Computed values

Q: What does evGW0 give for cubic NaCaSb in F-43m, #216?
A: The calculated E_gap is 2.80 eV.

Q: What does HSE06 give for Tl2Cd3(CN2)4 in C2/m?
A: The calculated E_gap is 2.36 eV.

Task: estimate the r2SCAN result for double perovskite K2LiInF6.
Answer: calculated E_gap 6.54 eV

Q: What does r2SCAN+U+rVV10 give for InVCl3 in R-3?
A: The calculated E_gap is 2.14 eV.

Q: What does HSE06 give for trigonal NaAsTeO6 in P312, #149?
A: The calculated E_gap is 4.77 eV.

Experiment gives CdMoTeO6 (P-421m) a band gap of 3.59 eV (tetragonal).
Q: What does HSE06 give for CdMoTeO6 in P-421m?
A: The calculated E_gap is 4.37 eV.

Task: estimate the PBE result for orthorhombic MgGa4 in Immm, #71.
Answer: calculated E_gap 0.00 eV

Q: What does PBE give for orthorhombic CuPtO3 in Cmmm, #65?
A: The calculated E_gap is 0.00 eV.

Q: What does DD-r2SCANH with spin-orbit coupling give for tetragonal Ba3SiO3 in P4/nbm, #125?
A: The calculated E_gap is 1.39 eV.

Q: What does r2SCAN give for rhombohedral Ba4Cu3ReO12 in R-3m, #166?
A: The calculated E_gap is 0.12 eV.

Q: What does r2SCAN give for trigonal MgAl2Si2C4 in P-3m1, #164?
A: The calculated E_gap is 2.46 eV.

Q: What does r2SCAN+rVV10 give for K2CrS2 in Ibam?
A: The calculated E_gap is 0.84 eV.

Q: What does r2SCAN give for cubic YH in Fm-3m, #225?
A: The calculated E_gap is 0.00 eV.

Q: What does r2SCAN give for trigonal RbAlMo2O8 in P-3m1, #164?
A: The calculated E_gap is 4.36 eV.

Q: What does HSE06 give for NaTl2AlF6 in Fm-3m?
A: The calculated E_gap is 5.60 eV.

Experiment gives AlPO4 (phase not stated) an optical gap of 8.1 eV.
Task: estimate the DD-r2SCANH result for AlPO4 in I-4.
Answer: calculated E_gap 10.86 eV